{"formula": "Nb4O5(001)", "sg": "P42/nmc", "case": "7.2 Å slab", "xc": "SG4", "WF [eV]": 3.94}
{"formula": "tetragonal Zn3P2", "xc": "evGW0@r2SCAN", "computed widest DOS gap near the Fermi level EF [eV]": 1.108, "computed ε(lowest unoccupied) − ε(highest occupied) [eV]": 1.108, "measured": "band gap = 1.5 eV (300 K, direct)"}
{"formula": "Mg3Cd3S4Te2", "sg": "P3m1", "case": "Br incorporated on the Te sublattice (next to 3 Cd and 1 Mg), substitution level 1/8", "xc": "HSE06 hybrid DFT", "computed widest DOS gap near the Fermi level EF [eV]": 1.308, "computed ε(lowest unoccupied) − ε(highest occupied) [eV]": 0.000}
{"formula": "ordered Sn0.1Ge0.9", "sg": "Cm", "case": "In incorporated on the Ge sublattice (site 4 of 5), substitution level 1/27", "xc": "WC", "electronic DOS in a window of about ±0.4 eV centered on the Fermi energy [states/eV per atom]": 0.139}
{"formula": "SrCaRhGa", "sg": "R3m", "xc": "DFT (PBEsol)", "C33 [GPa]": 26.39, "C44 [GPa]": 6.21, "VRH Poisson's ratio": 0.362, "longitudinal sound velocity vl (polycrystalline) [km s⁻¹]": 3.115, "polycrystalline shear wave velocity [km s⁻¹]": 1.449, "elastic-constant Debye temperature TD [K]": 157.0}
{"formula": "Y3Ru2Al9", "sg": "Immm", "case": "neutral missing Al atom (8-fold site), 28-site supercell", "xc": "DFT (PBEsol)", "remark": "doubtful: the average over energy may be far from the value at the Fermi level itself, and can even change the other way", "electronic DOS in a window of about ±0.4 eV centered on the Fermi energy [states/eV per atom]": 0.529}
{"formula": "As5P", "sg": "Aem2", "case": "Te incorporated on the P sublattice, substitution level 1/6", "xc": "MACE-MPA-0+D3(BJ) (machine-learned potential)", "substitution energy [eV]": 0.07}
{"formula": "V4AlC2", "sg": "Cmcm", "xc": "GAM", "electronic DOS in a window of about ±0.4 eV centered on the Fermi energy [states/eV per atom]": 0.667}
{"formula": "YAlN2", "sg": "Pna21", "case": "Ga incorporated on the Y sublattice, substitution level 1/8", "xc": "PET-OMat-S (machine-learned potential)", "substitution energy [eV]": 2.37}
{"formula": "Pt3Ni5", "sg": "C2/m", "case": "Ga incorporated on the Pt sublattice (site 2 of 2), substitution level 1/9", "xc": "HSE03", "remark": "doubtful: the cells may be in different spin or electronic states, so their differences needn't come from the stated change", "electronic DOS in a window of about ±0.4 eV centered on the Fermi energy [states/eV per atom]": 0.339, "spin polarization near EF [%]": -22.29, "net μ_spin per cell [Bohr magnetons]": 15.47, "maximum local spin moment [Bohr magnetons]": 1.160}
{"formula": "A15 V3Au", "case": "As incorporated on the Au sublattice, substitution level 1/8", "xc": "r2SCAN meta-GGA", "electronic DOS in a window of about ±0.4 eV centered on the Fermi energy [states/eV per atom]": 1.204}
{"formula": "PdSn", "sg": "Pnma", "case": "(110) surface, 5.0 Å film", "xc": "r2SCAN+SOC", "remark": "doubtful: it includes the strain energy of another functional's geometry", "specific surface energy [J/m²]": 1.00}
{"formula": "AgCu4Al2", "sg": "I4/mmm", "xc": "PET-OMat-S (machine-learned potential)", "C44 [GPa]": 82.68, "VRH Poisson's ratio": 0.358}
{"formula": "BaCoS2O8", "sg": "R-3", "case": "neutral missing Ba atom, 48-site supercell", "xc": "r2SCAN meta-GGA", "net μ_spin per cell [Bohr magnetons]": 14, "maximum local spin moment [Bohr magnetons]": 2.938}
{"formula": "PtVMoSe6", "case": "ultrathin sheet", "xc": "HSE06 hybrid DFT", "electronic DOS in a window of about ±0.4 eV centered on the Fermi energy [states/eV per atom]": 0.274}
{"formula": "Hf2ZrC3", "sg": "I4/mmm", "case": "(110) surface, 4.6 Å film", "xc": "r2SCAN+SOC", "remark": "doubtful", "WF [eV]": 3.04}
{"formula": "Zr2Sn", "sg": "Pnma", "case": "neutral interstitial Zr, 24-site supercell", "xc": "r2SCAN meta-GGA", "largest atomic shift in the host crystal [Å]": 0.603}
{"formula": "GdFeO3-type LaTiO3", "case": "H incorporated on the O sublattice (4-fold site), substitution level 1/24", "xc": "HSE06 hybrid DFT", "remark": "doubtful: this method may have relaxed the cell to another structure than the given one", "electronic DOS in a window of about ±0.4 eV centered on the Fermi energy [states/eV per atom]": 0.251}
{"formula": "ZrPdSi", "sg": "Pnma", "case": "neutral Si-on-Pd antisite, 24-atom cell, from the pure elements", "xc": "r2SCAN+SOC", "remark": "doubtful: it includes the strain energy of another functional's geometry", "E_form [eV]": 1.73}
{"formula": "AgCu8(0001)", "sg": "R-3", "case": "18.8 Å slab", "xc": "r2SCAN meta-GGA", "specific surface energy [J/m²]": 1.59}
{"formula": "Zr5TiN6", "sg": "P-3m1", "case": "neutral interstitial N, 36-site supercell", "xc": "r2SCAN meta-GGA", "electronic DOS in a window of about ±0.4 eV centered on the Fermi energy [states/eV per atom]": 0.312}
{"formula": "KMnCl3(100)", "sg": "P4/mbm", "case": "6.9 Å slab", "xc": "PBEsol+DMFT", "remark": "not the ground state", "computed bandgap energy [eV]": 4.79}
{"formula": "TlCl3", "sg": "C2/m", "xc": "rev-vdW-DF2", "polycrystalline shear modulus in the Voigt-Reuss-Hill approximation [GPa]": 6.66, "E_Hill [GPa]": 17.31, "VRH Poisson's ratio": 0.299}
{"formula": "SrRh2O6", "sg": "P-31m", "xc": "DFT (PBEsol)", "remark": "doubtful", "minimum optical phonon frequency ω_min at the Γ point (imaginary modes negative) [cm⁻¹]": 115.1}